DFT results

At the r2SCAN level, Ga-site Mg with added H close to the a-Al2O3/a-InGaZnO4 interface (2.3 Å from interface 1 on the amorphous InGaZnO4 side) (remark: one site in one model; includes a wider rearrangement of the stack; not checked against measurements) shows a binding energy (positive if bound) relative to interstitial H 4.7 Å into the amorphous InGaZnO4 (Fermi level at the VBM of amorphous InGaZnO4) of -0.14 eV, a binding energy (positive if bound) relative to interstitial H 4.7 Å into the amorphous InGaZnO4 (Fermi level at mid-gap of amorphous InGaZnO4) of 0.48 eV and a binding energy (positive if bound) relative to interstitial H 4.7 Å into the amorphous InGaZnO4 (Fermi level at the CBM of amorphous InGaZnO4) of 0.48 eV.